Calculations on Mg15Hf48FeN16 [#42] with r²SCAN yield a largest atomic moment of 2.67 μB, a magnetisation of 0.00 T, a size of the spin polarisation at Fermi level of 0.00 % and a lead of parallel spins over the best other order of -4 meV per magnetic atom.